* TiNi5 (C2/m): optB86b-vdW (remark: doubtful: it includes the strain energy of another functional's geometry) relative energy vs. the Cmmm polymorph 12.89 meV atom⁻¹
* cubic NbSi (F-43m, cubic): LDA (remark: doubtful: it includes the strain energy of another functional's geometry) relative energy vs. the Cmmm polymorph 1377 meV atom⁻¹
* U3O8 (P-62m), started as Amm2: OFR2 (remark: doubtful: it includes the strain energy of another functional's geometry) relative energy vs. the Cmmm polymorph -7.22 meV atom⁻¹
* orthorhombic UGa (Cmmm, orthorhombic), unrelaxed symmetry: Cmcm: MACE-MPA-0 (machine-learned potential) relative energy vs. the Cmmm polymorph 0.00 meV atom⁻¹